DFT results

Within vdW-DF, a (110) slab of CaLaCuGa (about 10 Å thick) is found to have a work function of 2.26 eV.

NbMoS2Se2 (P-1) was studied in optB88-vdW, where its density of states within about 0.4 eV of the Fermi level equals 0.565 states/eV per atom.

Ba4Al (I4/m) was studied in optB88-vdW, where its density of states within about 0.4 eV of the Fermi level equals 0.939 states/eV per atom.

Within PBEsol, Cd3Zn2Te5 (Cm) is found to have a mean electron mass of 0.06 electron masses.

Within rVV10, a 2D slab of silicon monotelluride (SiTe) (P-3m1) (4 layers) (remark: doubtful) is found to have a cleavage energy of 0.39 J/m².

Within r²SCAN+D3(BJ), a sheet of TiSnTaS6 (Cm) (2 layers) is found to have a work function of 5.67 eV.

Within SOGGA, 1T-titanium diselenide is found to have a density of states within about 0.4 eV of the Fermi level of 0.366 states/eV per atom.

Sr replacing La in La2Ni2GeAs (P-6m2) (1 in 8) was studied in PBEsol, where its substitution energy equals 0.94 eV.

Within r²SCAN+D3(BJ)-ATM, a 2D slab of Hf2Zr2S5Te3 (Pm) (1 layer) is found to have an energy of formation of -1.48 eV per atom.

Within PBEsol, neutral interstitial Co in UCoGa5 (P4/mmm) (28-atom cell) is found to have a density of states within about 0.4 eV of the Fermi level of 0.997 states/eV per atom, a spin polarisation near the Fermi level of 4.89 % and a largest spin moment on one atom of 0.605 μB.

Within r2SCAN, a neutral H interstitial defect in V15Pt (Pm-3m) (32-atom cell) is found to have a largest shift of a host atom of 0.089 Å.

Within GW (G0W0 from r²SCAN), a neutral Se-on-Br antisite in a sheet of PtSe2Br2 (20-atom cell) is found to have a calculated widest gap near the Fermi level of 1.121 eV and a calculated gap between filled and empty levels of 1.121 eV.